First-principles data

crystal; system; theory; remark; ΔEB(N 1s) vs. gas-phase Sn[N(CH3)2]4 (N bonded to 2 C and Sn) [eV]; initial-state term of the nitrogen 1s core-level shift (CLS), taking nitrogen bonded to 2 C and Sn in an isolated Sn[N(CH₃)₂]₄ molecule as zero [eV]; final-state (screening) part of the N 1s shift (relative to N bonded to 2 C and Sn in gaseous Sn(NMe2)4) [eV]
α-cristobalite SiO2 (101) with silanol number αOH = 4.9 nm⁻² (single silanols); "N atom (in C4H14N3Sn; bonded to 2 C and Sn; one of 2 alike) of the adsorbed product of the step O-Sn(NMe2)3* + NH3 → O-Sn(NH2)(NMe2)2* + HNMe2 (earlier: Sn(NMe2)4 binds at O-H and loses NMe2 as HNMe2), adsorption density 0.61 nm⁻²"; r2SCAN ΔSCF on r2SCAN+rVV10 geometries; "not checked against measurements; the product may have lower forms"; 0.76; 1.23; -0.47